First-principles data

AgCu2O7Sr2Y (space group Ima2) was studied in r2SCAN, where its D_calc equals 6.02 g/cm³.

Within r2SCAN, In4IrMg (space group Pmma) is found to have an orbital-resolved DOS at EF for Ir 5d (eV⁻¹ per Ir atom) of 0.35, an orbital-resolved DOS at EF for In 5s (eV⁻¹ per In atom) of 0.050 and an orbital-resolved DOS at EF for In 5p (eV⁻¹ per In atom) of 0.22.